Calculated properties

compound  space group  theory  remark  result
Cu2C5NH4SCl  Pc  r²SCAN  -  formation energy from the elements -0.1 eV/atom
Eu3CrO6  Cmc2_1  r²SCAN  -  μ_Cr 1.50 μB
YZrPt2  Amm2  r²SCAN  metallic, and in good metals electrons carry most of the heat  K/μ 3.92; longitudinal wave velocity 4.03 km/s; transverse sound velocity 1.76 km/s; average sound velocity 1.98 km/s; θ_D 216 K; minimum lattice thermal conductivity 0.56 W/m·K
Ca2Ru2Ga3  C2/m  r²SCAN  -  abs. cross section per particle volume (small sphere in water, 400–700 nm) 20 μm²/μm³; abs. cross section per particle volume (small sphere in water, 700–1350 nm) 6.1 μm²/μm³
SrCaI2Br2  C2/m  HSE06  -  theoretical E_g 4.9 eV
RbNbNiS3  P2_1/m  r²SCAN  -  optical reflectivity R at 450 nm 30 %; optical reflectivity R at 550 nm 29 %; optical reflectivity R at 633 nm 30 %; optical reflectivity R at 650 nm 29 %
Rb2ScNpSe4  P2/m  HSE06  -  theoretical direct band gap 1.46 eV
ScZrAl2  Cmmm  r²SCAN  -  ε_2^inter(0.5 eV) 44; ε_2^inter(0.75 eV) 41; ε_2^inter(1 eV) 30; ε_2^inter(1.25 eV) 25; ε_2^inter(1.5 eV) 22; ε_2^inter(2 eV) 18
InNpO4(OH)2  P-1  r²SCAN  -  average Bader charge of In 2.07 e; average Bader charge of Np 3.00 e; average Bader charge of O -1.05 e; average Bader charge of H 0.61 e
Sc3CuAl2  P4/mmm  r²SCAN  -  B_0 86 GPa
CsVSe3  C222_1  r2SCAN+rVV10  -  Re(ε) at 633 nm 3.6; dielectric loss factor ε″ at 633 nm wavelength 8.6
Zr2NiRh5  Pbam  r²SCAN  -  avg. Im ε_inter for λ from 800 to 2500 nm 43